Crystal & Symmetry & Theory & G [GPa] & Young's modulus E [GPa] \\
\hline
Li3NbTe4 & P-43m & r2SCAN meta-GGA & 4 & 10 \\
NaVO2 & R-3m & r²SCAN+U & 83 & 205 \\
MnGeO$_{4}$ & Pmma, No. 51 & r2SCAN meta-GGA & 137 & 349 \\
Zn$_{2}$Ti$_{3}$O$_{8}$ & P2$_{1}$/c, No. 14 & r2SCAN meta-GGA & 35 & 95 \\
C$_{3}$HBN & P$\bar{3}$m1, No. 164 & r²SCAN+rVV10 & 103 & 248 \\
TiCrGe & P$\bar{6}$2m, No. 189 & DFT (PBEsol) & 80 & 208 \\
Hf2Nb2Fe7Rh & R3m & r2SCAN meta-GGA & 89 & 227 \\
ZrW2B4 & Immm & r2SCAN meta-GGA & 220 & 534 \\
ZrSeS$_{2}$ & P2$_{1}$/m, No. 11 & r²SCAN+rVV10 & 24 & 60 \\
Fe$_{2}$Ru$_{4}$AlGe & R$\bar{3}$m, No. 166 & r2SCAN meta-GGA & 127 & 324 \\
CsInO$_{2}$ & Pbca, No. 61 & r2SCAN meta-GGA & 18 & 49 \\
VMn3Pd2 & Cmmm & r2SCAN meta-GGA & 66 & 170 \\